DFT results

| Formula | Space group | Functional | Remark | Enthalpy of mixing ΔH<sub>mix</sub> from the R3m end members InGaSb<sub>2</sub> and InGaAs<sub>2</sub> [meV per atom] |
|---|---|---|---|---|
| In<sub>3</sub>Ga<sub>3</sub>Sb<sub>2</sub>As<sub>4</sub> | Cm | optB88-vdW | doubtful: it includes the strain energy of another functional's geometry | 13.46 |